Simulation summary

* La4Se3 in R-3m: r²SCAN+rVV10 plasma frequency 2.41 eV, rms Fermi velocity 3.80 ×10⁵ m/s, resistivity times mean free path 36.1 ×10⁻¹⁶ Ω m², lowest plasma frequency 1.09 eV, highest plasma frequency 2.85 eV, resistivity times mean free path along best axis 26.7 ×10⁻¹⁶ Ω m²
* Zr2PI2 in P-3m1: r²SCAN+rVV10 plasma frequency 3.46 eV, rms Fermi velocity 7.12 ×10⁵ m/s, resistivity times mean free path 29.5 ×10⁻¹⁶ Ω m², lowest plasma frequency 0.54 eV, highest plasma frequency 4.21 eV, resistivity times mean free path along best axis 19.9 ×10⁻¹⁶ Ω m²
* Mg5EuAs4 in P-3m1: r2SCAN plasma frequency 0.42 eV, rms Fermi velocity 1.72 ×10⁵ m/s, resistivity times mean free path 639 ×10⁻¹⁶ Ω m², lowest plasma frequency 0.06 eV, highest plasma frequency 0.51 eV, resistivity times mean free path along best axis 431 ×10⁻¹⁶ Ω m²
* Sc4SiN2S in P-6m2: r2SCAN plasma frequency 3.40 eV, rms Fermi velocity 4.81 ×10⁵ m/s, resistivity times mean free path 20.9 ×10⁻¹⁶ Ω m², lowest plasma frequency 0.85 eV, highest plasma frequency 4.12 eV, resistivity times mean free path along best axis 14.3 ×10⁻¹⁶ Ω m²
* Ga3Sc2Si2 in C2/m: r2SCAN plasma frequency 4.52 eV, rms Fermi velocity 6.99 ×10⁵ m/s, resistivity times mean free path 17.9 ×10⁻¹⁶ Ω m², lowest plasma frequency 4.21 eV, highest plasma frequency 4.78 eV, resistivity times mean free path along best axis 16.1 ×10⁻¹⁶ Ω m²
* InZn16Zr2 in R3m: r2SCAN plasma frequency 3.81 eV, rms Fermi velocity 6.09 ×10⁵ m/s, resistivity times mean free path 21.7 ×10⁻¹⁶ Ω m², lowest plasma frequency 3.69 eV, highest plasma frequency 4.03 eV, resistivity times mean free path along best axis 20.1 ×10⁻¹⁶ Ω m²
* Ga4Ir2RhCa in R-3m: r2SCAN plasma frequency 3.41 eV, rms Fermi velocity 4.17 ×10⁵ m/s, resistivity times mean free path 23.7 ×10⁻¹⁶ Ω m², lowest plasma frequency 1.71 eV, highest plasma frequency 4.00 eV, resistivity times mean free path along best axis 19.1 ×10⁻¹⁶ Ω m²
* Au3Ir2Ti3 in P-62m: r2SCAN plasma frequency 2.80 eV, rms Fermi velocity 2.71 ×10⁵ m/s, resistivity times mean free path 18.8 ×10⁻¹⁶ Ω m², lowest plasma frequency 2.32 eV, highest plasma frequency 3.02 eV, resistivity times mean free path along best axis 16.2 ×10⁻¹⁶ Ω m²
* Ni2TiMg3 in Fd-3m: r2SCAN plasma frequency 2.65 eV, rms Fermi velocity 3.11 ×10⁵ m/s, resistivity times mean free path 22.9 ×10⁻¹⁶ Ω m²
* Ti2MoPt in Fm-3m: r2SCAN plasma frequency 3.30 eV, rms Fermi velocity 4.46 ×10⁵ m/s, resistivity times mean free path 22.0 ×10⁻¹⁶ Ω m²
* Mn4CaS8 in R-3m: r2SCAN plasma frequency 1.74 eV, rms Fermi velocity 2.66 ×10⁵ m/s, resistivity times mean free path 45.3 ×10⁻¹⁶ Ω m², lowest plasma frequency 0.91 eV, highest plasma frequency 2.03 eV, resistivity times mean free path along best axis 34.0 ×10⁻¹⁶ Ω m²
* CuPd5Ba12 in C2/m: r²SCAN+rVV10 plasma frequency 2.07 eV, rms Fermi velocity 3.61 ×10⁵ m/s, resistivity times mean free path 43.5 ×10⁻¹⁶ Ω m², lowest plasma frequency 1.82 eV, highest plasma frequency 2.47 eV, resistivity times mean free path along best axis 32.3 ×10⁻¹⁶ Ω m²
* SnCuDy in P63/mmc: r2SCAN plasma frequency 3.14 eV, rms Fermi velocity 5.53 ×10⁵ m/s, resistivity times mean free path 29.4 ×10⁻¹⁶ Ω m², lowest plasma frequency 2.19 eV, highest plasma frequency 3.52 eV, resistivity times mean free path along best axis 25.1 ×10⁻¹⁶ Ω m²
* V10Ge6B in P-31m: r2SCAN plasma frequency 2.44 eV, rms Fermi velocity 2.18 ×10⁵ m/s, resistivity times mean free path 19.3 ×10⁻¹⁶ Ω m², lowest plasma frequency 2.34 eV, highest plasma frequency 2.48 eV, resistivity times mean free path along best axis 18.3 ×10⁻¹⁶ Ω m²
* Sn2FeLa8 in C2/m: r2SCAN plasma frequency 1.93 eV, rms Fermi velocity 2.30 ×10⁵ m/s, resistivity times mean free path 33.5 ×10⁻¹⁶ Ω m², lowest plasma frequency 1.62 eV, highest plasma frequency 2.23 eV, resistivity times mean free path along best axis 27.2 ×10⁻¹⁶ Ω m²
* La2Co2Sn in Cmmm: r2SCAN plasma frequency 2.78 eV, rms Fermi velocity 3.34 ×10⁵ m/s, resistivity times mean free path 23.1 ×10⁻¹⁶ Ω m², lowest plasma frequency 1.87 eV, highest plasma frequency 3.53 eV, resistivity times mean free path along best axis 15.9 ×10⁻¹⁶ Ω m²
* Y5As4Te in Immm: r²SCAN+rVV10 plasma frequency 3.22 eV, rms Fermi velocity 7.41 ×10⁵ m/s, resistivity times mean free path 36.1 ×10⁻¹⁶ Ω m², lowest plasma frequency 2.71 eV, highest plasma frequency 3.59 eV, resistivity times mean free path along best axis 29.5 ×10⁻¹⁶ Ω m²
* AuCa2Sb in Amm2: r²SCAN+rVV10 plasma frequency 1.24 eV, rms Fermi velocity 2.21 ×10⁵ m/s, resistivity times mean free path 78.3 ×10⁻¹⁶ Ω m², lowest plasma frequency 0.86 eV, highest plasma frequency 1.49 eV, resistivity times mean free path along best axis 61.9 ×10⁻¹⁶ Ω m²
* Cd2Na2F7 in Cmmm: r2SCAN plasma frequency 0.93 eV, rms Fermi velocity 0.79 ×10⁵ m/s, resistivity times mean free path 50.7 ×10⁻¹⁶ Ω m², lowest plasma frequency 0.75 eV, highest plasma frequency 1.03 eV, resistivity times mean free path along best axis 45.7 ×10⁻¹⁶ Ω m²
* SnIrNiSc in F-43m: r2SCAN plasma frequency 2.21 eV, rms Fermi velocity 2.39 ×10⁵ m/s, resistivity times mean free path 30.8 ×10⁻¹⁶ Ω m²
* PtNi2Hf in P4/mmm: r2SCAN plasma frequency 2.58 eV, rms Fermi velocity 4.48 ×10⁵ m/s, resistivity times mean free path 47.1 ×10⁻¹⁶ Ω m², lowest plasma frequency 2.24 eV, highest plasma frequency 2.74 eV, resistivity times mean free path along best axis 39.3 ×10⁻¹⁶ Ω m²
* InZnY6 in I4/mmm: r2SCAN plasma frequency 2.60 eV, rms Fermi velocity 4.05 ×10⁵ m/s, resistivity times mean free path 31.9 ×10⁻¹⁶ Ω m², lowest plasma frequency 0.90 eV, highest plasma frequency 3.12 eV, resistivity times mean free path along best axis 22.6 ×10⁻¹⁶ Ω m²
* Cu8Mg3Y in R3m: r2SCAN plasma frequency 4.31 eV, rms Fermi velocity 4.50 ×10⁵ m/s, resistivity times mean free path 14.1 ×10⁻¹⁶ Ω m², lowest plasma frequency 3.87 eV, highest plasma frequency 5.07 eV, resistivity times mean free path along best axis 11.3 ×10⁻¹⁶ Ω m²
* Ir2RhMg3Y2La in Amm2: r2SCAN plasma frequency 3.10 eV, rms Fermi velocity 3.86 ×10⁵ m/s, resistivity times mean free path 21.7 ×10⁻¹⁶ Ω m², lowest plasma frequency 2.90 eV, highest plasma frequency 3.39 eV, resistivity times mean free path along best axis 18.7 ×10⁻¹⁶ Ω m²
* TiNi4Ge in C2/m: r2SCAN plasma frequency 3.75 eV, rms Fermi velocity 3.39 ×10⁵ m/s, resistivity times mean free path 12.8 ×10⁻¹⁶ Ω m², lowest plasma frequency 3.27 eV, highest plasma frequency 4.48 eV, resistivity times mean free path along best axis 9.00 ×10⁻¹⁶ Ω m²
* La2TiPd3Sn4 in P-4m2: r2SCAN plasma frequency 2.86 eV, rms Fermi velocity 4.28 ×10⁵ m/s, resistivity times mean free path 28.3 ×10⁻¹⁶ Ω m², lowest plasma frequency 1.38 eV, highest plasma frequency 3.36 eV, resistivity times mean free path along best axis 21.4 ×10⁻¹⁶ Ω m²
* Sn2PdLa in Cmcm: r2SCAN plasma frequency 4.09 eV, rms Fermi velocity 6.21 ×10⁵ m/s, resistivity times mean free path 19.4 ×10⁻¹⁶ Ω m², lowest plasma frequency 3.02 eV, highest plasma frequency 4.57 eV, resistivity times mean free path along best axis 15.6 ×10⁻¹⁶ Ω m²
* Pt2SrGeSi in P4/nmm: r2SCAN plasma frequency 4.84 eV, rms Fermi velocity 6.47 ×10⁵ m/s, resistivity times mean free path 13.9 ×10⁻¹⁶ Ω m², lowest plasma frequency 1.88 eV, highest plasma frequency 5.78 eV, resistivity times mean free path along best axis 9.77 ×10⁻¹⁶ Ω m²
* Ga12Cu6Ca in R-3m: r2SCAN plasma frequency 4.79 eV, rms Fermi velocity 7.30 ×10⁵ m/s, resistivity times mean free path 16.8 ×10⁻¹⁶ Ω m², lowest plasma frequency 3.94 eV, highest plasma frequency 5.16 eV, resistivity times mean free path along best axis 14.8 ×10⁻¹⁶ Ω m²
* Dy2Ru3Ge5 in Ibam: r2SCAN plasma frequency 1.46 eV, rms Fermi velocity 3.43 ×10⁵ m/s, resistivity times mean free path 85.7 ×10⁻¹⁶ Ω m², lowest plasma frequency 0.80 eV, highest plasma frequency 1.94 eV, resistivity times mean free path along best axis 52.9 ×10⁻¹⁶ Ω m²
* Ba2Mg12In7 in P-3: r2SCAN plasma frequency 3.14 eV, rms Fermi velocity 4.66 ×10⁵ m/s, resistivity times mean free path 25.0 ×10⁻¹⁶ Ω m², lowest plasma frequency 2.70 eV, highest plasma frequency 3.89 eV, resistivity times mean free path along best axis 17.1 ×10⁻¹⁶ Ω m²
* Sn2MnSc2 in C2/m: r2SCAN plasma frequency 1.42 eV, rms Fermi velocity 1.94 ×10⁵ m/s, resistivity times mean free path 56.8 ×10⁻¹⁶ Ω m², lowest plasma frequency 1.16 eV, highest plasma frequency 1.70 eV, resistivity times mean free path along best axis 39.8 ×10⁻¹⁶ Ω m²